First-principles data

tetragonal TiRh$_4$ in I4/m by DFT-r2SCAN → real relative permittivity (n² − k²) at 633 nm -19, Im(ε) at 633 nm 46
hexagonal Mg$_2$NiGa in P6$_3$/mmc by DFT-r2SCAN → formation energy from the elements -0.26 eV/atom
orthorhombic C$_4$H$_8$Cl$_3$MnN in Cmc2$_1$ by r2SCAN+rVV10 → E(VB) − E(VB−1) in the spin channel of the valence-band maximum 0.07 eV
triclinic C$_{16}$H$_{10}$CdCl$_2$N$_{10}$S$_2$ in P$\bar{1}$ by r2SCAN+rVV10 → modulus of rigidity (G) 5.7 GPa, Young's modulus 15.0 GPa, Poisson ratio (ν) 0.31, volumetric mass density 1.92 g/cc, modulus of hydrostatic compression 11.0 GPa, A$_U$ 11
hexagonal Zr$_5$Rh$_3$ in P6$_3$/mcm by DFT-r2SCAN → bulk elastic modulus 150 GPa
rhombohedral Ca$_2$Pd$_3$Pt in R$\bar{3}$m by DFT-r2SCAN → formation energy from the elements -0.80 eV/atom
monoclinic Fr$_3$NpCl$_6$ in C2/m by r2SCAN+U → cell volume per atom 42.1 Å³/atom
tetragonal Pd$_5$Cu$_2$Ag in I4/mmm by DFT-r2SCAN → mean net atomic charge of Pd from Bader analysis -0.14 e, mean net atomic charge of Cu from Bader analysis 0.30 e, mean net atomic charge of Ag from Bader analysis 0.10 e
monoclinic KCeP$_4$O$_{12}$ in P2$_1$/c by DFT-HSE06 → largest absolute integrated magnetization in any Ce atomic sphere 0.95 Bohr magnetons
orthorhombic CoNiCuGe$_2$ in Pmma by DFT-r2SCAN → Ni–Ge nearest-neighbor distance 2.38 Å, Co–Ge nearest-neighbor distance 2.40 Å, nearest-neighbour spacing d(Cu–Cu) 2.50 Å
hexagonal LaAlGe in P$\bar{6}$m2 by DFT-r2SCAN → real relative permittivity (n² − k²) at 633 nm -1.1, Im(ε) at 633 nm 12
orthorhombic Ra$_3$PbSe$_4$ in Cmmm by r2SCAN + spin-orbit coupling → valence-band spin-splitting energy 0.00 meV, coefficient α of the SOC-induced valence-band spin splitting 0.00 eV Å, conduction-band spin splitting 0.00 meV, conduction-band spin-splitting coefficient α 0.00 eV Å